| crystal | case | method | remark | valence band maximum relative to the Fermi level [eV] | E_CBM − EF [eV] |
|---|---|---|---|---|---|
| c-Si (Fd-3m) at a substitutional B doping level of 7.7×10²⁰ cm⁻³ (atomic fraction 1.56%) | periodic array of neutral dopants, at the undoped r2SCAN lattice, no spin-orbit coupling | TASK on r2SCAN geometries | not checked against measurements | 0.288 | 1.295 |